Calculated properties

Q: What does an independent-particle absorption spectrum with spin-orbit coupling (r2SCAN, with HSE06's shift) give for ordered K0.75Na0.25CuSe (P-3m1) (gap: HSE06, wavelength: 589, thickness: 500)?
A: The calculated optical absorption edge minus bandgap (with SOC) is 0.00 eV, the refractive index n at 589 nm (with SOC) is 2.57 and the birefringence Δn at 589 nm including spin-orbit coupling is 0.611.